Calculated properties

Task: estimate the r2SCAN result for manganese monoboride (Cmcm, #63) (ε_biax = +3% in the (001) plane, all other strains zero) (remark: doubtful).
Answer: energy relative to the unstrained cell 22.35 meV/atom and mean in-plane stress, positive in tension 12.82 GPa

Q: What does r2SCAN+D4 give for 87R-carborundum (ε_biax = +2.4% in the (0001) plane, all other strains zero)?
A: The energy relative to the unstrained cell is 22.31 meV/atom and the mean in-plane stress, positive in tension is 13.76 GPa.

Q: What does r2SCAN give for stannite-type Cu2SiTe4Zn (uniaxially strained by +3% along [110])?
A: The energy relative to the unstrained cell is 5.292 meV/atom and the uniaxial stress, positive in tension is 2.087 GPa.

Q: What does r2SCAN give for Si5Ge3Sn2 (Cm) (+1.5% uniaxial strain along [001], other dimensions held)?
A: The energy relative to the unstrained cell is 2.432 meV/atom and the uniaxial stress, positive in tension is 2.345 GPa.

Task: estimate the MACE-MPA-0 (machine-learned potential) result for orthorhombic molybdenum hemicarbide ((100)-plane biaxial strain: +0.5%).
Answer: energy relative to the unstrained cell 0.760 meV/atom and mean in-plane stress, positive in tension 1.958 GPa

Task: estimate the r2SCAN result for ordered Be2ZnSe2.5Te0.5 (P3m1, #156) (ε_biax = +1% in the (0001) plane, all other strains zero).
Answer: energy relative to the unstrained cell 1.974 meV/atom and mean in-plane stress, positive in tension 1.641 GPa

Task: estimate the PET-OMat-S (machine-learned potential) result for NbSbTi2 (Ama2, #40) (ε_biax = -2.25% in the (001) plane, all other strains zero).
Answer: energy relative to the unstrained cell 15.98 meV/atom and mean in-plane stress, positive in tension -6.663 GPa

Q: What does PBEsol give for F3K3O3Te (R3, #146) ((0001)-plane biaxial strain: -3%)?
A: The energy relative to the unstrained cell is 7.031 meV/atom and the mean in-plane stress, positive in tension is -2.043 GPa.

Task: estimate the PET-OMat-S+D3(BJ) (machine-learned potential) result for CsF6GaHg (P312, #149) (sheared by +4.5% between the [11-20] and [1-100] axes).
Answer: energy relative to the unstrained cell 0.860 meV/atom and shear stress 0.327 GPa

Task: estimate the PBEsol result for Al2N5Sc2Y (R3m, #160) ((0001)-plane biaxial strain: -1%).
Answer: energy relative to the unstrained cell 3.475 meV/atom and mean in-plane stress, positive in tension -5.107 GPa

Q: What does PET-OMat-S (machine-learned potential) give for double perovskite strontium aluminum niobate ((111)-plane biaxial strain: +1.5%)?
A: The energy relative to the unstrained cell is 5.836 meV/atom and the mean in-plane stress, positive in tension is 5.006 GPa.

Task: estimate the PET-OMat-S (machine-learned potential) result for ordered Hf0.5Ti0.5O2 (P-42_1m, #113) ((001)-plane biaxial strain: -0.5%).
Answer: energy relative to the unstrained cell 0.634 meV/atom and mean in-plane stress, positive in tension -1.738 GPa